Simulation summary

r²SCAN run on Sc3IrO (R-3c) finished: reflectance (λ = 450 nm) = 42 %, reflectance (λ = 550 nm) = 37 %, reflectance (λ = 633 nm) = 37 %, reflectance (λ = 650 nm) = 37 %